Task: estimate the WC result for PRhF6 (space group R-3).
Answer: formation enthalpy -1.84 eV per atom

Task: estimate the DFT-r2SCAN result for NbRu (space group P4/nmm).
Answer: in-plane ρλ product 7.430 10⁻¹⁶ Ω m² and ρ × λ parallel to the c axis 17.46 10⁻¹⁶ Ω m²

Task: estimate the PET-OMAD-S (machine-learned potential) result for ordered CdS₀.₂₅Se₀.₅Te₀.₂₅ (space group P4̄m2) (at 2 GPa).
Answer: lowest Γ-point phonon frequency excluding acoustic modes (imaginary reported as negative) 26.11 cm-1

Task: estimate the DFT (LDA) result for MgCuInTe₂S (space group Cm).
Answer: theoretical bandgap energy 0.00 eV

Task: estimate the r2SCAN+D3(BJ) result for CaPS₃ (space group R3̄).
Answer: hole eff. mass (directional harmonic avg.) 1.469 m_0

Task: estimate the rev-vdW-DF2 result for SiC (silicon carbide) (space group Cmmm).
Answer: lowest Γ-point phonon frequency excluding acoustic modes (imaginary reported as negative) 244.3 cm-1

Task: estimate the DFT-PBEsol result for SrPtAs (space group Fdd2).
Answer: DOS near E_F (about ±0.4 eV) 0.407 states/eV per atom

Task: estimate the DFT-PBEsol result for BeZnS₂ (space group Cm).
Answer: formation enthalpy -0.95 eV per atom